DFT results

1. ordered Ta0.5Nb0.5P2(010) slab in Cm, t_film = 4.9 Å: GGA-PBEsol surface energy 2.17 J/m2
2. TiW(010) slab in Cmmm, t_film = 6.8 Å: GGA-PBE (remark: doubtful: it includes the strain energy of another functional's geometry) surface energy 2.63 J/m2